Crystal & Space group & System & Theory & Result \\
\hline
monoclinic LaPtAl & P2$_1$/m, No. 11 & temperature: 1200 & PET-MAD & average linear CTE (300–1200 K, MD with a universal MLIP) 14.1 ×10⁻⁶ K⁻¹; axial CTE anisotropy α$_{max}$ − α$_{min}$ (300–1200 K, universal MLIP MD) 37.3 ×10⁻⁶ K⁻¹ \\
orthorhombic CsTaWO$_6$ & Ima2, No. 46 & temperature: 1200 & PET-MAD & average linear CTE (300–1200 K, MD with a universal MLIP) 6.3 ×10⁻⁶ K⁻¹ \\
trigonal beryllium molybdate (BeMoO$_4$) & P3$_1$21, No. 152 & temperature: 1200 & PET-MAD & average linear CTE (300–1200 K, MD with a universal MLIP) 14.0 ×10⁻⁶ K⁻¹ \\
cubic LuAuSn & F$\bar{4}$3m, No. 216 & temperature: 1200 & PET-MAD & average linear CTE (300–1200 K, MD with a universal MLIP) 13.1 ×10⁻⁶ K⁻¹; axial CTE anisotropy α$_{max}$ − α$_{min}$ (300–1200 K, universal MLIP MD) 0.0 ×10⁻⁶ K⁻¹ \\
tetragonal RbSb$_2$O$_5$F & I4$_1$md, No. 109 & temperature: 1200 & PET-MAD, by classical dynamics & average linear CTE (300–1200 K, MD with a universal MLIP) 9.0 ×10⁻⁶ K⁻¹ \\
orthorhombic KRh$_2$GeP & Pnma, No. 62 & temperature: 1200 & PET-MAD & average linear CTE (300–1200 K, MD with a universal MLIP) 21.3 ×10⁻⁶ K⁻¹; axial CTE anisotropy α$_{max}$ − α$_{min}$ (300–1200 K, universal MLIP MD) 37.1 ×10⁻⁶ K⁻¹ \\
TiSi5O12 & I-4 & temperature: 1200 & PET-MAD & average linear CTE (300–1200 K, MD with a universal MLIP) -2.7 ×10⁻⁶ K⁻¹; axial CTE anisotropy α$_{max}$ − α$_{min}$ (300–1200 K, universal MLIP MD) 2.1 ×10⁻⁶ K⁻¹ \\
AlPO4 & Cc & temperature: 1200 & PET-MAD & average linear CTE (300–1200 K, MD with a universal MLIP) 3.5 ×10⁻⁶ K⁻¹ \\
tetragonal tantalum oxide phosphate & - & temperature: 1200 & PET-MAD & average linear CTE (300–1200 K, MD with a universal MLIP) 3.5 ×10⁻⁶ K⁻¹; axial CTE anisotropy α$_{max}$ − α$_{min}$ (300–1200 K, universal MLIP MD) 0.2 ×10⁻⁶ K⁻¹ \\
monoclinic NbMo$_3$O$_{11}$ & Cm, No. 8 & temperature: 1200 & PET-MAD & average linear CTE (300–1200 K, MD with a universal MLIP) 1.6 ×10⁻⁶ K⁻¹ \\
monoclinic dizirconium oxide phosphate (Zr$_2$O(PO$_4$)$_2$) & C2/m, No. 12 & temperature: 1200 & PET-MAD & average linear CTE (300–1200 K, MD with a universal MLIP) 2.9 ×10⁻⁶ K⁻¹; axial CTE anisotropy α$_{max}$ − α$_{min}$ (300–1200 K, universal MLIP MD) 15.4 ×10⁻⁶ K⁻¹ \\
orthorhombic YPtSi$_2$ & Immm, No. 71 & temperature: 1200 & PET-MAD & average linear CTE (300–1200 K, MD with a universal MLIP) 11.3 ×10⁻⁶ K⁻¹; axial CTE anisotropy α$_{max}$ − α$_{min}$ (300–1200 K, universal MLIP MD) 7.5 ×10⁻⁶ K⁻¹ \\
Ti3Pt3Al2 & P63/mcm & temperature: 1200 & PET-MAD & average linear CTE (300–1200 K, MD with a universal MLIP) 11.6 ×10⁻⁶ K⁻¹; axial CTE anisotropy α$_{max}$ − α$_{min}$ (300–1200 K, universal MLIP MD) 8.6 ×10⁻⁶ K⁻¹ \\
Ba2Zn3Si2O9 & R3 & temperature: 1200 & PET-MAD & average linear CTE (300–1200 K, MD with a universal MLIP) 11.4 ×10⁻⁶ K⁻¹ \\
orthorhombic LiGaSi$_2$O$_6$ & Ibam, No. 72 & temperature: 1200 & PET-MAD & average linear CTE (300–1200 K, MD with a universal MLIP) 2.8 ×10⁻⁶ K⁻¹; axial CTE anisotropy α$_{max}$ − α$_{min}$ (300–1200 K, universal MLIP MD) 4.7 ×10⁻⁶ K⁻¹ \\
monoclinic LuPaRh$_2$ & P2$_1$/c, No. 14 & temperature: 1200 & PET-MAD & average linear CTE (300–1200 K, MD with a universal MLIP) 11.6 ×10⁻⁶ K⁻¹; axial CTE anisotropy α$_{max}$ − α$_{min}$ (300–1200 K, universal MLIP MD) 16.1 ×10⁻⁶ K⁻¹ \\